ordered CdTe0.75S0.25 [Cm, monoclinic] by PBE+D3 (remark: doubtful: it includes the strain energy of another functional's geometry) -> energy relative to the composition-weighted average of CdS and CdTe in their P63mc forms 30.01 meV atom⁻¹